DFT results

| formula | case | functional | remark | result |
|---|---|---|---|---|
| V_O + 2 H near the amorphous SiO2/amorphous InGaZnO4 interface, model 2 | 0.5 Å into the amorphous InGaZnO4 from interface 2 | r2SCAN | one site in one model; the passivant doesn't stay bonded at the defect; this method missed its lab check | length of the O-H bond, charge +4 0.996 Å; harmonic O–H stretching wavenumber in charge state +4 3127 cm-1; O-H stretching-mode wavenumber including anharmonicity, charge state +4 2778 cm-1; harmonic O-D bond-stretching wavenumber, charge state q = +4 2277 cm-1; anharmonic O-D stretching frequency, charge state +4 2095 cm-1 |
| an O vacancy with added H near the interface of amorphous Al2O3 on amorphous InGaZnO4 | 1.6 Å into the amorphous InGaZnO4 from interface 2 | r2SCAN | one site in one model; the passivant doesn't stay bonded at the defect; its depth differs with its charge; this method missed its lab check | length of the O-H bond, charge +3 0.984 Å; harmonic O–H stretching wavenumber in charge state +3 3367 cm-1; O-H stretching-mode wavenumber including anharmonicity, charge state +3 3093 cm-1; harmonic O-D bond-stretching wavenumber, charge state q = +3 2451 cm-1; anharmonic O-D stretching frequency, charge state +3 2307 cm-1 |